{"compound": "BiPaO4", "space_group": "I41/amd", "method": "HSE06", "calculated lowest direct bandgap [eV]": 3.70}
{"compound": "K₂MgZrO₄", "space_group": "C2/m", "method": "HSE06", "calculated lowest direct bandgap [eV]": 5.14}